Formula & System & Functional & Remark & Result \\
\hline
a-HfO$_2$ (6.7 OH/nm²) & reaction O-H* + HfCp2Me2 → O-Hf(C5H5)2Me* + CH4 (HfCp2Me2 = bis(cyclopentadienyl)dimethylhafnium) at a full inhibitor layer of bis(dimethylamino)dimethylsilane (bound by SiMe2(NMe2)2 + H* → SiC4H12N* + C2H7N; 1.7 per nm²), 1.19 nm² surface unit cell, gas-phase pressure of 10 Pa & transition-state theory on ωB97M-V//r2SCAN+rVV10 & not checked against measurements; one patch of a glass that a learned potential made; with estimated vibrations & log10 of the net rate per site in s⁻¹ at 150 °C, ignoring competing reactions -18.4; log10 of the net rate per site in s⁻¹ at 250 °C, ignoring competing reactions -15.4; log10 of the net rate per site in s⁻¹ at 350 °C, ignoring competing reactions -13.3 \\
a-SiO$_2$ (4.1 OH/nm²) & reaction O-H* + Mo(cht)(CO)3 → O-Mo(CO)3(cht·H)* (Mo(cht)(CO)3 = tricarbonyl(cycloheptatriene)molybdenum) at a full inhibitor layer of bis(dimethylamino)dimethylsilane (bound by SiMe2(NMe2)2 + H* → SiC4H12N* + C2H7N; 2.1 per nm²), 1.45 nm² surface unit cell, gas-phase pressure of 10 Pa & transition-state theory on optB88-vdW//r2SCAN+rVV10 & not checked against measurements; one patch of a glass that a learned potential made; the product can fall back, so it assumes a further step that takes 1 s; the slab has a lower form; with estimated vibrations & log10 of the net rate per site in s⁻¹ at 150 °C, ignoring competing reactions -15.6; log10 of the net rate per site in s⁻¹ at 250 °C, ignoring competing reactions -15.4; log10 of the net rate per site in s⁻¹ at 350 °C, ignoring competing reactions -15.2 \\
amorphous Si3N4 with 4.3 NH2 and 4.3 NH per nm² & reaction N-H* + SiHCl3 → N-SiHCl2* + HCl, 1.16 nm² cell, gas at 10 Pa & transition-state theory on rev-vdW-DF2//r2SCAN+rVV10 & this method missed its lab check on sticking probabilities; includes a surface proton's move; its edge-sharing tetrahedra may be unusually reactive; one patch of a glass that a learned potential made; the adsorbed by-product has given its proton to another atom; the slab has a lower form & log10 of the net rate per site in s⁻¹ at 150 °C, ignoring competing reactions 2.7; log10 of the net rate per site in s⁻¹ at 250 °C, ignoring competing reactions 2.0; log10 of the net rate per site in s⁻¹ at 350 °C, ignoring competing reactions 1.5; log10 of the net rate per site in s⁻¹ at 450 °C, ignoring competing reactions 1.1 \\
Cu$_2$O(100) slab with 5.6 bridge-bonded OH per nm² (native Cu oxide model) & reaction O-H* + Hf(NO3)4 → O-Hf(NO3)3* + HNO3, 1.43 nm² surface unit cell, gas-phase pressure of 10 Pa & transition-state theory on optB88-vdW//r2SCAN+rVV10 & r2SCAN+rVV10 missed its lab check on sticking probabilities & log10 of the net rate per site in s⁻¹ at 150 °C, ignoring competing reactions 4.1; log10 of the net rate per site in s⁻¹ at 250 °C, ignoring competing reactions 4.0; log10 of the net rate per site in s⁻¹ at 350 °C, ignoring competing reactions 4.0; log10 of the net rate per site in s⁻¹ at 450 °C, ignoring competing reactions 4.0 \\
amorphous TiO2 with 4.1 OH per nm² & reaction HfCp(OMe)3 → Hf(C5H5)(OMe)2* + OMe* (HfCp(OMe)3 = (cyclopentadienyl)trimethoxohafnium), 1.46 nm² cell, gas at 10 Pa & transition-state theory on ωB97M-V//r2SCAN+rVV10 & r2SCAN+rVV10 missed its lab check on sticking probabilities; one patch of a glass that a learned potential made; the product can fall back, so it assumes a further step that takes 1 s; the saddle may be that of another motion; with estimated vibrations & log10 of the net rate per site in s⁻¹ at 150 °C, ignoring competing reactions -5.7; log10 of the net rate per site in s⁻¹ at 250 °C, ignoring competing reactions -4.4; log10 of the net rate per site in s⁻¹ at 350 °C, ignoring competing reactions -5.1; log10 of the net rate per site in s⁻¹ at 450 °C, ignoring competing reactions -7.0 \\
hydroxylated monoclinic ZrO$_2$($\bar{1}$11) facet bearing 4.5 bridging OH groups per square nanometer & reaction Ru(tmm)(CO)3 → Ru(tmm)(CO)2* + CO (Ru(tmm)(CO)3 = tricarbonyl(trimethylenemethane)ruthenium) at a full inhibitor layer of acetylacetone (enol) (bound by Hacac + OH* → C5H7O2* + H2O; 3.0 per nm²), less one molecule per cell,, 1.33 nm² surface unit cell, gas-phase pressure of 10 Pa & transition-state theory on rev-vdW-DF2//r2SCAN+rVV10 & not checked against measurements; a spectator ligand has slipped on or left its metal; the reference layer relaxed to a lower form; with estimated vibrations & log10 of the net rate per site in s⁻¹ at 150 °C, ignoring competing reactions -20.7; log10 of the net rate per site in s⁻¹ at 250 °C, ignoring competing reactions -16.9; log10 of the net rate per site in s⁻¹ at 350 °C, ignoring competing reactions -14.3 \\
Ru(0001) (clean surface) & reaction [C5H7O2]* + Ru(chd)(CO)3 → [C5H7O2]Ru(chd)(CO)2* + CO (Ru(chd)(CO)3 = tricarbonyl(1,3-cyclohexadiene)ruthenium) at a full inhibitor layer of acetylacetone (enol) (bound by Hacac → C5H7O2* + ½ H2; 2.5 per nm²), less one molecule per cell,, 1.57 nm² surface unit cell, gas-phase pressure of 10 Pa & transition-state theory on rev-vdW-DF2//r2SCAN+rVV10 & not checked against measurements; an unconfirmed saddle; the product can fall back, so it assumes a further step that takes 1 s; with estimated vibrations & log10 of the net rate per site in s⁻¹ at 150 °C, ignoring competing reactions -19.2; log10 of the net rate per site in s⁻¹ at 250 °C, ignoring competing reactions -15.4; log10 of the net rate per site in s⁻¹ at 350 °C, ignoring competing reactions -10.8 \\
a-Al$_2$O$_3$ (7.2 OH/nm²) & reaction O-H* + AlMe3 → O-AlMe2* + CH4 (AlMe3 = trimethylaluminium) at a full inhibitor layer of bis(dimethylamino)dimethylsilane (bound by SiMe2(NMe2)2 + H* → SiC4H12N* + C2H7N; 1.8 per nm²), 1.11 nm² surface unit cell, gas-phase pressure of 10 Pa & transition-state theory on HSE06-D3(BJ)//r2SCAN+rVV10 & not checked against measurements; one patch of a glass that a learned potential made; the slab has a lower form; with estimated vibrations & log10 of the net rate per site in s⁻¹ at 150 °C, ignoring competing reactions -0.3; log10 of the net rate per site in s⁻¹ at 250 °C, ignoring competing reactions 2.2; log10 of the net rate per site in s⁻¹ at 350 °C, ignoring competing reactions 2.0 \\